* monoclinic CuAl [C2/m, #12], Cl at a vacancy of Al near Al on Cu's site, replacing one 2a Cu atom, cell with β = 125°: r2SCAN (remark: not checked against measurements) formation energy relative to that of off-center Cl on Cu's site, at the 2a Cu site -0.38 eV